Calculations on Hf(NMe2)4 adsorbed on bare TiN(100) (coverage 0.86 per nm², intact) with r²SCAN+rVV10 yield a min. d(N–Ti), adsorbate N to surface Ti of 2.28 angstrom, a min. d(Hf–N), adsorbate Hf to surface N of 2.29 angstrom, a largest change in Hf-N bond length on adsorption of 0.163 angstrom and a largest change in C-N bond length on adsorption of 0.021 angstrom.